Calculated properties

crystal & functional & remark & result \\
\hline
S on Se's site beside a vacancy of Se across the layer in free-standing monolayer 2H-WSe2 & rev-vdW-DF2 & not checked against measurements & formation energy, neutral charge state, elemental references α-S and solid Se 2.10 eV \\
substitutional Hf on the N site (Hf_N) in freestanding monolayer h-BN & rev-vdW-DF2 & the same atoms are lower as another defect; depends on the cell's size; a lower bound, as the guest's own compounds aren't counted; not checked against measurements & formation energy of the neutral defect (B-rich, Hf from hcp Hf) 7.71 eV; formation energy of the neutral defect (N-rich, Hf from hcp Hf) 10.26 eV \\